## amorphous InGaZnO4, In atom (bonded to 5 O; to 6 O without the defect; 2.87 Å from the defect) at interstitial H (charge -1; as H on metal; nearest metals Zn at 1.7 Å, In at 1.9 Å, Zn at 2.7 Å, In at 2.9 Å and Ga at 3.3 Å)
r2SCAN results
remark: not checked against measurements; a learned potential made the glass; usually not the lowest form at this charge; includes a lasting rearrangement of the glass; without the cell's charged background, about 0.2 eV higher per unit of positive charge; with the core hole its sign may differ
In 1s BE shift (initial state only) vs. mean In BE of the defect-free film: -0.13 eV
initial-state In 1s core-level shift (CLS) from the same atom's binding energy in the pristine structure: -0.13 eV